DFT results

RPBE//rev-vdW-DF2 gives the reaction Al(CH3)2* → Al(CH3)* + CH3* on Mo(111) (remark: this method puts whole depositions too far uphill) a ΔE of reaction with adsorbates at infinite separation of 0.02 eV.
rev-vdW-DF2 gives an overlayer of CH3O on Si-terminated HfSi(210) (b < c < a setting) (slab area 1.07 × 10⁻¹⁴ cm² per cell) (remark: the surface itself rearranges) an eΦ at an adsorbate coverage of 9.4 per nm² of 2.97 eV and a mean atoms-in-molecules (Bader) net charge per adsorbate at 9.4 per square nanometre of -0.66 e.
r2SCAN+rVV10 predicts that the reaction Al* + 3 F* + 3 HCl(g) → Al vacancy + AlCl3(g) + 3 HF(g) at a top Al atom (originally bonded to 4 F and 2 O) on AlOF in the amorphous phase (on a reconstructed surface, cell area 1.39 nm²) (remark: this method missed its lab check on which materials etch; one site of one small amorphous model) has an overall reaction energy per atom removed of 6.26 eV.
B2GP-PLYP-D3(BJ)//ωB97X-D3(BJ) predicts that the gas-phase dissociation Zr(iPr)Cl3 → ZrCl3 + iPr (remark: not checked against measurements) has a D_0 of 2.75 eV.
transition-state theory on RPBE//r2SCAN+rVV10 gives the etch step (*O)3Si(OH) + H2O(g) → (*O)2Si(OH)2 + *OH (H2O breaking the Si-O back bond, with a neighbouring group of the surface as the proton's relay) on a-SiO2 (1.4 free OH nm⁻²) (reacting Si initially has O nearest neighbors at 1.62, 1.64, 1.64 and 1.66 Å and loses its bond to the one at 1.64 Å, 1.45 nm² cell) (remark: r2SCAN+rVV10 missed its lab check on barriers; a higher saddle may lie on the way; one patch of a glass that a learned potential made; one site of one small amorphous model; other bonds change too; the surface is metastable, as it has a lower form) a log₁₀ of the barrier-crossing rate (s⁻¹ per free site) from the gas phase at 250 °C and 1 Torr of -17.5, a log₁₀ of the barrier-crossing rate (s⁻¹ per free site) from the gas phase at 600 °C and 1 Torr of -10.2, a log10 k (k in s⁻¹, reaction from the adsorbed state, 25 °C) of -28.2, a log10 k (k in s⁻¹, reaction from the adsorbed state, 250 °C) of -11.0 and a log10 k (k in s⁻¹, reaction from the adsorbed state, 600 °C) of -2.0.
DFT (PBEsol) gives wurtzite AlN with Ca on 16.7% of the cation sites and Hf on 16.7% of the cation sites ((0001) film at -2% biaxial strain, one quasi-random Al32Ca8Hf8N48 cell) (remark: not checked against measurements) a piezoelectrically stiffened longitudinal sound velocity along the c axis of 7.44 km/s.
harmonic transition-state theory on rev-vdW-DF2 predicts that CCCHCCHCC* → CCHCCHCC* + C* on Ru(10-15) (remark: this method missed its lab check on barriers; the barrier may be too low, as DFT didn't follow the whole path) has a log10 k_f(200 °C) in s⁻¹ of -0.2, a log10 k_f(300 °C) in s⁻¹ of 2.0, a log10 k_f(400 °C) in s⁻¹ of 3.6 and a base-10 logarithm of the per-site reverse rate constant in s⁻¹ at 300 °C and unit coverages of 0.1.
B2GP-PLYP-D3(BJ)//ωB97X-D3(BJ) predicts that electron-impact ion-pair formation from gas-phase AsHCl2 giving AsCl2⁺ and H⁻ (remark: not checked against measurements) has a thermodynamic energy threshold E_thr at 0 K of 10.76 eV.